[DFT (PBEsol)] magnesium zinc oxide (Mg5Zn2O7) (R-3m), lithium on the magnesium site (site 2 of 3), with 20% lithium (remark: doubtful): total magnetic moment per cell = 1 Bohr magnetons
[PBE+D3(BJ)] WSeS (P-6m2), Cl substituting for Se (site 1 of 2), 25% Cl (remark: doubtful): total magnetic moment per cell = 0.114 Bohr magnetons, highest spin magnetic moment among all atomic sites = 0.075 Bohr magnetons
[DFT (PBEsol)] indium gallium aluminum phosphide (InGaAlP3) (Cm), neutral indium-on-phosphorus antisite (next to 2 Al, 1 Ga and 1 In), 36-atom supercell, +1.6% in-plane biaxial strain, (100)-oriented in the ordered crystal's frame (remark: doubtful: the moment doesn't fit the electron count, so bands are partly filled on this k-mesh): total magnetic moment per cell = 1.821 Bohr magnetons, highest spin magnetic moment among all atomic sites = 0.279 Bohr magnetons
[r²SCAN+rVV10] AlGaInO6Sc (R3), mercury on the aluminum site, sublattice concentration 1/4: total magnetic moment per cell = 1 Bohr magnetons, highest spin magnetic moment among all atomic sites = 0.184 Bohr magnetons
[DFT-LDA] AsGa3PSb (Imm2), lead on the gallium site (next to 2 P and 2 Sb), with 6.67% lead (remark: doubtful): total magnetic moment per cell = 0.061 Bohr magnetons, highest spin magnetic moment among all atomic sites = 0.006 Bohr magnetons
[r2SCAN meta-GGA] MoWO6 (P4mm), P substituting for O (next to 1 W), under +1.5% of biaxial strain in the (001) plane, 16.7% P: total magnetic moment per cell = 1.08 Bohr magnetons, highest spin magnetic moment among all atomic sites = 0.476 Bohr magnetons
[r2SCAN meta-GGA] ordered InP0.5As0.5 (P-4m2), neutral vacancy on the arsenic sublattice, 32-atom simulation cell: total magnetic moment per cell = 0.915 Bohr magnetons, highest spin magnetic moment among all atomic sites = 0.056 Bohr magnetons
[RPBE] InGa2N3 (P63mc), Pb substituting for In, 1 in 6 (remark: doubtful): total magnetic moment per cell = 0.121 Bohr magnetons, highest spin magnetic moment among all atomic sites = 0.037 Bohr magnetons
[DFT (PBE)] ordered Ge0.5Si0.5O2 (Cmmm), nitrogen on the oxygen site (next to 1 Ge and 2 Si), 25% N doping, +1% biaxial strain in the (001) plane ({001} in the parent tetragonal cell): total magnetic moment per cell = 1 Bohr magnetons, highest spin magnetic moment among all atomic sites = 0.571 Bohr magnetons
[DFT-LDA] ordered ZnS0.5Se0.5 (R3m), indium on the zinc site (next to 3 S and 1 Se), sublattice concentration 1/14 (remark: doubtful: the moment doesn't fit the electron count, so bands are partly filled on this k-mesh): total magnetic moment per cell = 0.780 Bohr magnetons, highest spin magnetic moment among all atomic sites = 0.231 Bohr magnetons
[DFT (PBEsol)] Mg2O6SiSn (R3), gallium on the silicon site, sublattice concentration 1/4: total magnetic moment per cell = 0.985 Bohr magnetons, highest spin magnetic moment among all atomic sites = 0.061 Bohr magnetons
[DFT (PBE)] AgBa2Cu2NaO4 (P-1), lead on the copper site (6-fold site), sublattice concentration 1/6: total magnetic moment per cell = 1 Bohr magnetons, highest spin magnetic moment among all atomic sites = 0.067 Bohr magnetons
[WC] SrLaGaO4 (strontium lanthanum gallate) (Imm2), neutral gallium-on-strontium antisite, biaxially strained by -1.5% in the (100) plane, cell of 35 atoms: total magnetic moment per cell = 1 Bohr magnetons, highest spin magnetic moment among all atomic sites = 0.507 Bohr magnetons
[PBE+rVV10L] ordered W0.75Mo0.25S2 (Pmm2), antimony on the sulfur site (site 1 of 4), sublattice concentration 1/16 (remark: doubtful: the moment doesn't fit the electron count, so bands are partly filled on this k-mesh): total magnetic moment per cell = 0.818 Bohr magnetons, highest spin magnetic moment among all atomic sites = 0.103 Bohr magnetons
[r2SCAN meta-GGA] HfSnMoS6, Sb substituting for Sn in a sheet, 1 in 4 (remark: doubtful: the moment doesn't fit the electron count, so bands are partly filled on this k-mesh): total magnetic moment per cell = 2.233 Bohr magnetons, highest spin magnetic moment among all atomic sites = 1.533 Bohr magnetons
[DFT (PBEsol)] Rb2PbCl6 (rubidium hexachloroplumbate) (Fm-3m), neutral vacancy on the rubidium sublattice, 36-atom simulation cell (remark: doubtful): total magnetic moment per cell = 0.990 Bohr magnetons